Computed values

Q: What does DFT (PBE) give for MgHfTa2O8 in P2?
A: The electron band mass is 1.35 m_e.

Q: What does DFT (PBEsol) give for AgMg2GaSe4 in Pmn21 ((010)-plane biaxial strain: +1.2%)?
A: The electron band mass is 0.13 m_e.

Task: estimate the GLLB-SC result for a sheet of Mo2SeS3 (+2.4% uniaxial strain along a shortest lattice vector, other dimensions held).
Answer: electron band mass 0.44 m_e

Q: What does DFT (PBE) give for KTlBr2 in P-3m1?
A: The electron band mass is 0.41 m_e.

Task: estimate the LAK result for WMo3Te8 in Imm2 (remark: doubtful).
Answer: electron band mass 0.48 m_e

Q: What does DFT (PBE) give for PbB2SnO6 in R-3?
A: The electron band mass is 0.51 m_e.

Task: estimate the optB88-vdW result for InAlS3 in C2/m.
Answer: electron band mass 0.16 m_e

Task: estimate the DFT (PBEsol) result for NaCuS in P4/nmm ((001)-plane biaxial strain: +1%).
Answer: electron band mass 0.10 m_e

Task: estimate the GLLB-SC result for 3C-aluminium nitride.
Answer: electron band mass 0.41 m_e

Q: What does PW91 give for GeSi2O6 in C222 (under 6 GPa)?
A: The electron band mass is 0.56 m_e.

Task: estimate the DFT (r2SCAN) result for KLaZr2O6 in Pmm2.
Answer: electron band mass 0.71 m_e

Task: estimate the DFT (PBE) result for CdZnIn4O8 in F-43m (-0.75% [001] uniaxial strain).
Answer: electron band mass 0.16 m_e